DFT results

Ra2PdO3 [Immm], (100) surface, 7.9 Å film | DFT-LDA (remark: doubtful: it includes the strain energy of another functional's geometry) | surface formation energy: 0.96 J m⁻²
Cu2HgSnTe4 [Fmm2, #42] | HSE12 | theoretical VBM–CBM gap: 0.61 eV
Sr2Pd3Ge [R-3m, #166], neutral V_Pd, 24-site supercell, all Δμ = 0 relative to the elemental phases | MACE-MPA-0 (machine-learned potential) | defect formation enthalpy ΔH_f: 1.58 eV
ScHfIr2 [I4/mmm, #139], (100) facet, 8.8 Å thick layer | r2SCAN+D3(BJ) | work function: 4.25 eV
Sc5Se4S [I4/m, #87] | PET-MAD-S 1.6 (machine-learned potential) | lowest Γ-point phonon frequency excluding acoustic modes (imaginary reported as negative): 81.41 cm⁻¹
W6AgRh17 [C2] | r2SCAN meta-GGA | DOS within ~0.4 eV of E_F: 0.680 states/eV per atom
Ga3PSb2 [P3m1, #156], neutral V_Ga (next to 4 Sb), 24-site supercell | DFT (PBEsol) | DOS within ~0.4 eV of E_F: 0.318 states/eV per atom
CdZn4S2Se3 [Imm2, #44], I_S (next to 4 Zn), 1 out of 6 | GAM | theoretical widest DOS gap near the Fermi level E_F: 1.334 eV | theoretical gap between the highest occupied and lowest unoccupied levels: 0.000 eV
LiFeTi2O6 [R3, #146] | HSE06 hybrid DFT (remark: not the ground state) | Hill-averaged shear modulus G_H: 82.97 GPa | Hill-averaged Young's modulus: 213.6 GPa | elastic stiffness constant C11: 319.6 GPa | elastic stiffness constant C12: 136.7 GPa | elastic stiffness constant C13: 83.38 GPa | elastic stiffness constant C33: 272.5 GPa
Ni3Sn2 [R-3m, #166], (10-11) facet, 8.8 Å thick layer | HISS (remark: doubtful: it includes the strain energy of another functional's geometry) | surface formation energy: 1.39 J m⁻²
Zr8NO2 [P-3m1, #164], (10-10) facet, 5.8 Å thick layer | HSE06 hybrid DFT | DOS within ~0.2 eV of E_F: 0.790 states/eV per atom
Heusler VNi2Al, (110) facet, 4.1 Å thick layer | HSE06 hybrid DFT | theoretical VBM–CBM gap: 0.00 eV [expt.: bulk VNi2Al (Heusler, Fm-3m): band gap = 0 eV (a metal, no gap)]